DFT results

(-111) crystal plane of beta-phase ZrF4, as a surface, ligand transfer F* + BBr3 → Br* + BFBr2, which hands Br to a top Zr atom (originally bonded to 6 F), surface unit cell of 1.80 nm² | transition-state theory on HSE06-D3(BJ)//r²SCAN+rVV10 (remark: r2SCAN+rVV10 missed its lab check on barriers) | lg(r/s⁻¹) per free surface site at 150 °C, starting from the gas at a pressure of 1 Torr 0.9 | lg(r/s⁻¹) per free surface site at 250 °C, starting from the gas at a pressure of 1 Torr 0.8 | lg(r/s⁻¹) per free surface site at 350 °C, starting from the gas at a pressure of 1 Torr 0.8 | log10 of the kinetic constant in s⁻¹ for the adsorbed molecule passing over the barrier at 150 °C 5.7 | log10 of the kinetic constant in s⁻¹ for the adsorbed molecule passing over the barrier at 250 °C 6.9 | log10 of the kinetic constant in s⁻¹ for the adsorbed molecule passing over the barrier at 350 °C 7.7
zinc-blende BP, Au_i center | HSE06 (remark: a lower state may be missing; a charge may not be stable; this method missed its lab check on levels) | luminescence band width at room temperature for capture of a hole by the defect with charge 0 0.35 eV